{"formula": "orthorhombic TiZnGaAl intermetallic", "sg": "Pmmm, orthorhombic", "xc": "r2SCAN", "high-energy cut-off of the phonon spectrum [meV]": 44}
{"formula": "YAlGe", "sg": "Cmcm", "xc": "r2SCAN", "high-energy cut-off of the phonon spectrum [meV]": 38}
{"formula": "tetragonal Hf2Al intermetallic", "sg": "I4/mcm, tetragonal", "xc": "PBEsol+SOC", "high-energy cut-off of the phonon spectrum [meV]": 53}
{"formula": "WAl12", "sg": "Im-3", "xc": "PBEsol+SOC", "high-energy cut-off of the phonon spectrum [meV]": 47}
{"formula": "4H-Cu", "sg": "P63/mmc, hexagonal", "xc": "r2SCAN", "high-energy cut-off of the phonon spectrum [meV]": 32}
{"formula": "hexagonal Y3NiPt2Zn3 intermetallic", "sg": "P-62m, hexagonal", "xc": "r2SCAN", "high-energy cut-off of the phonon spectrum [meV]": 25}
{"formula": "delafossite CuInO2", "sg": "R-3m", "case": "holes", "xc": "PBEsol on HSE06 bands", "remark": "The power factor isn't converged with the carriers' mesh of wavevectors", "high-energy cut-off of the phonon spectrum [meV]": 87}
{"formula": "L12 NbZn3", "xc": "r2SCAN", "high-energy cut-off of the phonon spectrum [meV]": 31}
{"formula": "OsB2", "sg": "P63/mmc", "xc": "PBEsol+SOC", "high-energy cut-off of the phonon spectrum [meV]": 94}
{"formula": "epsilon-NTa", "sg": "P-62m, hexagonal", "xc": "PBEsol+SOC", "high-energy cut-off of the phonon spectrum [meV]": 88}
{"formula": "hexagonal magnesium niobium sulfide (MgNb3S6)", "sg": "P6322, hexagonal", "xc": "r2SCAN", "high-energy cut-off of the phonon spectrum [meV]": 52}
{"formula": "orthorhombic TiNbCu4 intermetallic", "sg": "Immm, orthorhombic", "xc": "r2SCAN", "high-energy cut-off of the phonon spectrum [meV]": 37}
{"formula": "MgAg2Cd", "sg": "Fm-3m", "xc": "r2SCAN", "high-energy cut-off of the phonon spectrum [meV]": 27}
{"formula": "V3Co", "sg": "Pm-3n", "xc": "r2SCAN", "high-energy cut-off of the phonon spectrum [meV]": 46}
{"formula": "orthorhombic tantalum iron phosphide (TaFeP)", "sg": "Pnma, orthorhombic", "xc": "r2SCAN", "high-energy cut-off of the phonon spectrum [meV]": 56}
{"formula": "hexagonal BaPt5 intermetallic", "sg": "P6/mmm, hexagonal", "xc": "r2SCAN", "high-energy cut-off of the phonon spectrum [meV]": 26}